| Formula | Symmetry | Functional | Remark | Result |
|---|---|---|---|---|
| Bi2OSe2 | P4/nmm | DFT-HSE06 | - | theoretical minimum direct band gap 1.13 eV; theoretical energy gap including spin-orbit interaction 0.48 eV |
| Mo4Cr5 | No. 139 | DFT-r2SCAN | - | elongation of the equilibrium morphology 1; flatness of the equilibrium crystal shape 1.01; Wulff-shape surface energy Σγ_hkl A_hkl/ΣA_hkl 2.77 J/m^2; E_form (5 nm NP) 0.430 eV per atom |
| CeAl2Ge2 | P-3m1 | r²SCAN+rVV10 | the magnetic order is undecided | magnetic moment 0.00 μB per atom |
| GaSiSe3 | No. 162 | r²SCAN+rVV10 | - | shear modulus 19 GPa; modulus of elasticity 50 GPa |